DFT results

[hybrid DFT (HSE06)] orthorhombic ZnCa₂O₃ (#36), Zn self-interstitial (Znᵢ) (remark: further charges may be stable): (+1/+2) charge transition level above the VBM = 2.94 eV, (+1/+2) charge transition level below the CBM = 1.13 eV, (0/+1) charge transition level above the VBM = 3.21 eV, (0/+1) charge transition level below the CBM = 0.86 eV
[hybrid DFT (HSE06)] wurtzite BeO, interstitial Cu (Cuᵢ) (remark: further charges may be stable): (-1/0) charge transition level above the VBM = 7.37 eV, (-1/0) charge transition level below the CBM = 2.21 eV
[r²SCAN with HSE06 band edges] polar orthorhombic ZrO₂, Au dopant on a Zr site (AuZr): (0/+1) charge transition level above the VBM = 1.41 eV, (0/+1) charge transition level below the CBM = 4.09 eV, (-1/0) charge transition level above the VBM = 1.59 eV, (-1/0) charge transition level below the CBM = 3.91 eV, (-2/-1) charge transition level above the VBM = 2.98 eV, (-2/-1) charge transition level below the CBM = 2.51 eV
[hybrid DFT (HSE06)] kyanite (Al₂SiO₅) (#2), Ti dopant on an Al site (TiAl), crystallographic site 2i, (x, y, z) = (0.45, 0.7, 0.7): (0/+1) charge transition level above the VBM = 3.41 eV, (0/+1) charge transition level below the CBM = 4.31 eV, (-1/0) charge transition level above the VBM = 6.03 eV, (-1/0) charge transition level below the CBM = 1.69 eV
[hybrid DFT (HSE06)] alpha-PbO2-type GeO2 (Pbcn), S on O's site: (+2/+3) charge transition level above the VBM = 0.13 eV, (+2/+3) charge transition level below the CBM = 3.85 eV, (0/+2) charge transition level above the VBM = 2.12 eV, (0/+2) charge transition level below the CBM = 1.86 eV
[hybrid DFT (HSE06)] Ba4Zr3O10 (I4/mmm), Zr on Ba's site, site 4e at 0 0 0.3 (remark: further charges may be stable): (0/+2) charge transition level above the VBM = 4.50 eV, (0/+2) charge transition level below the CBM = 0.18 eV
[hybrid DFT (HSE06)] monoclinic ZnY₂O₄ (#12), O vacancy (VO), crystallographic site 4i, (x, y, z) = (0.08, 0, 0.65) (remark: further charges may be stable): (+1/+2) charge transition level above the VBM = 3.67 eV, (+1/+2) charge transition level below the CBM = 0.96 eV, (0/+1) charge transition level above the VBM = 4.25 eV, (0/+1) charge transition level below the CBM = 0.38 eV
[hybrid DFT (HSE06)] zircon-type YAsO₄, As self-interstitial (Asᵢ): (-1/0) charge transition level above the VBM = 4.81 eV, (-1/0) charge transition level below the CBM = 1.30 eV, (-3/-1) charge transition level above the VBM = 5.24 eV, (-3/-1) charge transition level below the CBM = 0.87 eV
[r²SCAN with HSE06 band edges] orthorhombic FeAs₄ (#20), Se dopant on an As site (SeAs), Wyckoff site 8c, atomic coordinates 0.18, 0.19, 0.62: (0/+1) charge transition level above the VBM = 1.40 eV, (0/+1) charge transition level below the CBM = 0.10 eV
[hybrid DFT (HSE06)] hexagonal ZnTe (#186), Te-on-Zn antisite defect (TeZn), 2b position, fractional coordinates 1/3, 2/3, 0.75: (+1/+2) charge transition level above the VBM = 0.16 eV, (+1/+2) charge transition level below the CBM = 2.17 eV, (0/+1) charge transition level above the VBM = 0.42 eV, (0/+1) charge transition level below the CBM = 1.91 eV, (-2/0) charge transition level above the VBM = 1.51 eV, (-2/0) charge transition level below the CBM = 0.82 eV
[r²SCAN with HSE06 band edges] Na3As (P63/mmc), Na vacancy, site 4f at 1/3 2/3 0.58 (remark: further charges may be stable): (-1/0) charge transition level above the VBM = 0.19 eV, (-1/0) charge transition level below the CBM = 0.55 eV
[r²SCAN with HSE06 band edges] cubic C (#227), interstitial Mn (Mnᵢ): (0/+1) charge transition level above the VBM = 1.92 eV, (0/+1) charge transition level below the CBM = 3.38 eV, (-1/0) charge transition level above the VBM = 3.50 eV, (-1/0) charge transition level below the CBM = 1.81 eV, (-2/-1) charge transition level above the VBM = 5.14 eV, (-2/-1) charge transition level below the CBM = 0.16 eV